Crystal, Symmetry, Functional, Theoretical band-gap energy [eV]
Fr₃Ag₃Sb₂, #166, HSE06 hybrid DFT, 1.81